Simulation summary

gas-phase reaction Cu(NEt2) → CuH + EtN=CHMe
functional: ωB97M-V//PBE0-D3(BJ)
remark: not checked against measurements
molar enthalpy of reaction, Δ_rH_m, at 298 K: 48.2 kJ mol⁻¹
ΔG_rxn at 298 K and 1 bar: 2 kJ mol⁻¹
ΔG_rxn at 500 K and 1 bar: -30 kJ mol⁻¹
ΔG_rxn at 700 K and 1 bar: -62 kJ mol⁻¹

gas-phase reaction Al(CH3)BrCl → AlBr + CH3Cl
functional: optB88-vdW//PBE0-D3(BJ)
remark: not checked against measurements
298 K enthalpy of reaction: 270.0 kJ mol⁻¹

the gas-phase reaction Co(iPr-amd)2 + H2O → Co(OH)(iPr-amd) + HiPr-amd, iPr-amd: N,N'-diisopropylacetamidinato
functional: ωB97M(2)//PBE0-D3(BJ)
remark: not checked against measurements
molar enthalpy of reaction, Δ_rH_m, at 298 K: 73.6 kJ mol⁻¹

gas-phase reaction CH3C(O)CHCO → OCCHCO + CH3
functional: PBE0-D3(BJ)
remark: not checked against measurements
298 K enthalpy of reaction: 344.0 kJ mol⁻¹
ΔS_rxn (298 K, 1 bar): 164 J/(mol K)